Q: What does PBE+D3(BJ) give for a sheet of ZrSnTe4 (space group P2/m) (1 layer)?
A: The average nearest-neighbor distance is 2.904 Å, the vertical height h between the lowest and highest atoms is 3.610 Å, the cell length a is 3.898 Å and the lattice parameter b is 7.169 Å.

Task: estimate the AM05 result for the orthorhombic ordered MnP0.5As0.5(010) surface (space group #26) (11.8 Å film).
Answer: density of states N(E) averaged over approximately EF ± 0.2 eV 0.632 states/eV per atom, spin polarisation in the vicinity of the Fermi level -4.91 % and largest single-site spin moment (m_max) 3.016 μ_B

Task: estimate the PBEsol result for the monoclinic AlInO3(100) surface (space group #12) (12.6 Å film).
Answer: ionization energy 6.70 eV

Task: estimate the SCAN result for the (100) surface of SnSi2 (space group C2/m) (12.3 Å film, hydrogen-capped).
Answer: conduction band minimum below the vacuum level 3.80 eV

Task: estimate the PBEsol result for TiO2 (space group Pnma).
Answer: cell length a 5.917 Å, lattice parameter b 3.723 Å, lattice parameter c 9.008 Å, density 2.674 g/cm³, average nearest-neighbor distance 1.824 Å and min. internuclear distance 1.769 Å
Experiment gives TiO2 (phase not stated) a density of 4.26 g/cm³ (theoretical density).

Task: estimate the PBEsol result for N(O) (site 1 of 6) in orthorhombic VTi5O10 (space group #38) (10% N).
Answer: cell length a 9.865 Å, lattice parameter b 3.825 Å, lattice parameter c 9.474 Å, mean dopant-site bond length (CN = 4) 1.983 Å and relative variation of the volume per atom -1.000 %

Q: What does PBE give for Fe(Cu) in θ-CuAl2 (1 in 8)?
A: The density of states N(E) averaged over approximately EF ± 0.4 eV is 0.396 states/eV per atom.

Q: What does PBEsol give for the orthorhombic NiFeB2(010) surface (space group #38) (5.7 Å film)?
A: The magnetization M is 0.20 Bohr magnetons per atom.

Task: estimate the PBEsol result for Hf2NbN3 (space group Immm).
Answer: cell length a 3.151 Å, lattice parameter b 4.439 Å, lattice parameter c 9.489 Å, density 12.31 g/cm³, average nearest-neighbor distance 2.211 Å and min. internuclear distance 2.201 Å

Q: What does PBE+D3 give for monoclinic ordered Ga0.6Al0.4P0.2Sb0.4As0.4 (space group #8) (remark: doubtful: it includes the strain energy of another functional's geometry)?
A: The ΔEf is -0.30 eV atom⁻¹.

Task: estimate the PBE result for the cubic ZnCoRuGe(110) surface (space group #216) (4.1 Å film).
Answer: calculated bandgap 0.00 eV

Task: estimate the r2SCAN+D3(BJ) result for hexagonal ordered In0.5Ga0.5S (space group #186).
Answer: calculated Eg^dir 1.413 eV

Task: estimate the PBE result for KCuBi2O6 (space group R32).
Answer: ΔEf -0.81 eV atom⁻¹

Task: estimate the PBE result for neutral Va(P) (next to 1 Al and 3 Ga) in trigonal Al3Ga3P2As4 (space group #156) (36-atom cell) (remark: doubtful).
Answer: M_tot per cell 0.491 μ_B and largest single-site spin moment (m_max) 0.041 μ_B

Task: estimate the r²SCAN result for cubic PtPd3Sc4Sb4 (space group #215).
Answer: Voigt–Reuss–Hill shear modulus 52.93 GPa, polycrystalline Young's modulus (Hill) 137.2 GPa, maximum phonon frequency at Γ (simulation cell) 245.2 cm-1, alloy formation enthalpy from the F-43m parent compounds ScPdSb and ScPtSb 1.865 meV/atom, Poisson's ratio from the Hill-averaged bulk and shear moduli 0.296 and vL (polycrystal) 4.876 km/s

Q: What does PBE give for the orthorhombic AlNi2Sb(100) surface (space group #31) (7.7 Å film)?
A: The average nearest-neighbor distance is 2.458 Å, the vertical distance between the film's topmost and bottommost nuclei is 6.259 Å and the min. internuclear distance is 2.406 Å.